[r2SCAN+U] alpha-CoV2O6 (C2/m): one-dimensional rms displacement of Co atoms at 298 K = 0.089 Å, one-dimensional rms displacement of V atoms at 298 K = 0.073 Å, one-dimensional rms displacement of O atoms at 298 K = 0.095 Å
[HSE06 + spin-orbit coupling] rubidium germanium chloride (RbGeCl3) (P21/m), electron transport: peak relaxation-time-normalized power factor at 300 K with S at least 100 μV K⁻¹ in absolute value = 13 ×10¹⁰ W/(m K² s)
[r2SCAN+rVV10] Tl4ThTe4 (C2/m): one-dimensional rms displacement of Tl atoms at 298 K = 0.181 Å, one-dimensional rms displacement of Th atoms at 298 K = 0.117 Å, one-dimensional rms displacement of Te atoms at 298 K = 0.138 Å
[r2SCAN+rVV10] ZnSiSb2 (I-42d), at 300 K: κ_ph = 21 W/m·K, κ_L (isotopically pure) = 22 W/m·K, polycrystalline lattice thermal conductivity (100 nm grain size) = 6.8 W/m·K, phonon thermal diffusivity = 15 mm²/s, isochoric heat capacity per unit volume = 1.41 MJ/(m³ K), heat-capacity-weighted anharmonic phonon linewidth as a percentage of frequency = 0.55
[r2SCAN+U] Ba2CrTaO6 (Fm-3m), temp. 600 K: cubic anharmonic force as a percentage of the harmonic force at classical thermal displacements = 21, 100 × τ_4ph⁻¹/τ_total⁻¹ for heat-carrying modes = 9, coherence contribution to lattice thermal conductivity in percent = 8
[HSE06 + spin-orbit coupling] Ca5As3F (I4/mcm), p-type transport: peak relaxation-time-normalized power factor at 300 K with S at least 100 μV K⁻¹ in absolute value = 3.6 ×10¹⁰ W/(m K² s)
[r2SCAN+rVV10] Cd2Sn2AsP3 (C2): Cd-projected ⟨ω_ph⟩ = 99 1/cm, Sn-projected ⟨ω_ph⟩ = 135 1/cm, As-projected ⟨ω_ph⟩ = 173 1/cm, P-projected ⟨ω_ph⟩ = 284 1/cm
[r2SCAN+rVV10] C16H18Cs2N4O12V2 (P-1): mean Cs on-site force constant = 36 N/m, mean V on-site force constant = 734 N/m, mean C on-site force constant = 797 N/m, mean O on-site force constant = 396 N/m, mean N on-site force constant = 612 N/m, mean H on-site force constant = 241 N/m
[r²SCAN] NbSn2 (Fddd) (remark: without LO-TO splitting): top zone-centre optical mode = 238 1/cm
[HSE06] NdSF (P4/nmm): ε_inf = 5.11, refractive index = 2.26, birefringence δ = 0.261, R (below E_g) = 0.149, electronic polarisability = 7.45 Å³ per formula unit [lab value: refractive index = 2.04 (at 589 nm, middle principal value)]
[r²SCAN] double perovskite Cs2NaScF6: dν/dP of the highest-wavenumber mode = 7.7 cm-1/GPa, mode Grüneisen parameter of the highest-frequency phonon = 0.66, lowest mode gamma of vibrations at 50 cm-1 or higher = 0.48, bulk modulus (K) = 41 GPa
[r²SCAN] Sr3PbF8 (I4/mmm): Sr-projected ⟨ω_ph⟩ = 146 1/cm, Pb-projected ⟨ω_ph⟩ = 83 1/cm, F-projected ⟨ω_ph⟩ = 237 1/cm
[r2SCAN+rVV10] InSnSbSe (R3m): mean In on-site force constant = 90 N/m, mean Sn on-site force constant = 82 N/m, mean Sb on-site force constant = 110 N/m, mean Se on-site force constant = 72 N/m
[r²SCAN] silica (SiO2) (Cc): Si–O nearest-neighbor distance = 1.60 Å
[r²SCAN] BiPtSe (P213): atomic volume = 22.9 Å3/atom
[HSE06 + spin-orbit coupling] cubic perovskite cesium cadmium fluoride, electron transport: Seebeck coefficient at 300 K and a carrier concentration of 1e+18 cm⁻³ = -382 μV/K, Seebeck coefficient at 300 K and a carrier concentration of 1e+19 cm⁻³ = -194 μV/K, Seebeck coefficient at 300 K and a carrier concentration of 1e+20 cm⁻³ = -58 μV/K
[r2SCAN + spin-orbit coupling] BaErCuS3 (Cmcm), holes: peak relaxation-time-normalized power factor at 300 K with S at least 100 μV K⁻¹ in absolute value = 7.2 ×10¹⁰ W/(m K² s)
[HSE06 + spin-orbit coupling] MgZn2As2 (P-3m1), electron transport: Seebeck coefficient at 600 K and a carrier concentration of 1e+18 cm⁻³ = -519 μV/K, Seebeck coefficient at 600 K and a carrier concentration of 1e+19 cm⁻³ = -334 μV/K, Seebeck coefficient at 600 K and a carrier concentration of 1e+20 cm⁻³ = -154 μV/K, Seebeck coefficient at 600 K and a carrier concentration of 1e+21 cm⁻³ = -56 μV/K
[r²SCAN] Ti2Ir3In2 (R-3m): superconducting T_c for a Coulomb pseudopotential of 0.10 = 0.00 K, superconducting T_c for a Coulomb pseudopotential of 0.16 = 0.00 K
[r2SCAN+rVV10] 1T-titanium disulfide (P-3m1): specific heat (300 K) = 0.608 J/(g K)
[r²SCAN] delafossite copper indium oxide: ω_LO,max = 715 1/cm
[r²SCAN] CsPbPO4 (Pnma), temp. 300 K: frequency below which phonons contribute 50% of κ_L in 100 nm grains = 34 1/cm, frequency below which phonons contribute 90% of κ_L in 100 nm grains = 237 1/cm
[r2SCAN+U] Mn2CrTaO6 (R3), temp. 300 K: lattice thermal conductivity κ_L in the a direction = 6.0 W/m·K, κ_lat (b axis) = 6.0 W/m·K, lattice thermal conductivity along [001] = 6.1 W/m·K
[r2SCAN + spin-orbit coupling] chalcopyrite ZnSnAs2 (I-42d), electrons (remark: The undoped crystal's own electrons and holes change the coefficient by 10 μV/K or more up to 10¹⁸ per cm³ at 900 K, and the second set's often at heavier doping and lower temperature too. Those values hang on the gap, and on giving electrons and holes the same relaxation time. r2SCAN usually makes a gap too narrow. HSE06 gives these bands a gap of 0.71 eV): peak relaxation-time-normalized power factor at 300 K with S at least 100 μV K⁻¹ in absolute value = 0.59 ×10¹⁰ W/(m K² s)